DFT results

Within DFT (PBEsol), orthorhombic ordered Si<sub>4</sub>Sn<sub>2.5</sub>Ge<sub>0.5</sub>C (Amm2) (remark: doubtful: the cell and its end members may not have kept one structure) is found to have a ΔH<sub>mix</sub> relative to Si<sub>4</sub>CGe<sub>3</sub> (Pmm2) and Si<sub>4</sub>CSn<sub>3</sub> (Pmm2) of 27.92 meV/atom.